{"compound": "Ga3AgMg4", "space_group": "Pmma, No. 51", "method": "DFT-r2SCAN", "electronic DOS at the Fermi energy [per eV per atom]": 0.29}
{"compound": "Ti2CrTl2S6", "space_group": "P-1, No. 2", "method": "DFT-r2SCAN", "Ti 3d-band center vs. VBM (occupied states) [eV]": -3.18, "occupation n_3p per S atom": 4.7, "S 3p-band center vs. VBM (occupied states) [eV]": -3.47}
{"compound": "Ga3Au5Ba2", "space_group": "P-4m2, No. 115", "method": "DFT-r2SCAN", "optical reflectivity R at 450 nm [%]": 56, "optical reflectivity R at 550 nm [%]": 60, "optical reflectivity R at 633 nm [%]": 66, "optical reflectivity R at 650 nm [%]": 66}
{"compound": "InBa2Se4", "space_group": "P-1, No. 2", "method": "r²SCAN+rVV10", "mean net atomic charge of Ba from Bader analysis [e]": 1.47, "mean net atomic charge of In from Bader analysis [e]": 1.10, "mean net atomic charge of Se from Bader analysis [e]": -1.01}
{"compound": "CaLa2Cu6", "space_group": "P6/mmm", "method": "DFT-r2SCAN", "incompressibility [GPa]": 67}
{"compound": "GaNi4Sr2Ge3", "space_group": "P-4m2, No. 115", "method": "DFT-r2SCAN", "interband part of Im ε(ω) at a photon energy of 3 eV": 7.0, "interband part of Im ε(ω) at a photon energy of 5 eV": 6.3}
{"compound": "TiCoY2O6", "space_group": "P21/c, No. 14", "method": "r²SCAN+U", "stiffness coefficient c46 [GPa]": 1.2}
{"compound": "CaZn3", "space_group": "R-3m", "method": "DFT-r2SCAN", "mean net atomic charge of Ca from Bader analysis [e]": 1.32, "mean net atomic charge of Zn from Bader analysis [e]": -0.44}
{"compound": "InAgTeSe", "space_group": "Cc, No. 9", "method": "r²SCAN+rVV10 shifted to the HSE06 gap", "long-wavelength index of refraction": 2.90, "high-frequency dielectric constant ε_∞": 8.44, "refractive index at 589 nm": 3.25, "double refraction at long wavelengths": 0.015, "optical birefringence at 589 nm": 0.044, "lowest photon energy with direct absorption coefficient α_dir ≥ 1 μm⁻¹ [eV]": 1.06}
{"compound": "Rh3MoMg2", "space_group": "P4/mmm, No. 123", "method": "DFT-r2SCAN", "hyperbolic window width [eV]": 0.00, "mean ε2 over 800–2500 nm (interband only, no Drude term)": 35}
{"compound": "Rb5GeP3", "space_group": "Pnma, No. 62", "method": "r²SCAN+rVV10", "incompressibility [GPa]": 20}
{"compound": "MnCoCsCl6", "space_group": "C2, No. 5", "method": "r²SCAN+U+rVV10", "cell volume per atom [Å3/atom]": 29.4}